According to r2SCAN+rVV10, Y3Fe2Ru4 (No. 2) has a heat of formation of -0.24 eV per atom.
According to LDA, V5Ge (No. 65) has a heat of formation of -0.20 eV per atom.
According to r2SCAN, Ti2TaMo2 (I4/mmm) has a heat of formation of -0.08 eV per atom.
At the HSE06 level, Ni15RhSi8O32 (No. 2) shows a heat of formation of -2.04 eV per atom.
According to r2SCAN+rVV10, Bi4GeS7 (No. 164) has a heat of formation of -0.37 eV per atom.
At the r2SCAN+rVV10 level, chrysoberyl-type BeCr2O4 shows a heat of formation of -2.65 eV per atom.
According to r2SCAN+rVV10, Ca3AlAs3 (Pnma) has a heat of formation of -1.27 eV per atom.
At the r2SCAN level, Na2BrCl (P4/mmm) shows a heat of formation of -1.94 eV per atom.
According to r2SCAN, Sc5Pt2Bi (I4/mcm) has a heat of formation of -0.96 eV per atom.
According to r2SCAN, MnPt5Sb (P4/mmm) has a heat of formation of -0.45 eV per atom.
At the r2SCAN level, Sr4MnPdO8 (Cmmm) shows a heat of formation of -2.40 eV per atom.
According to r2SCAN, Ca2LaIr (No. 62) has a heat of formation of -0.42 eV per atom.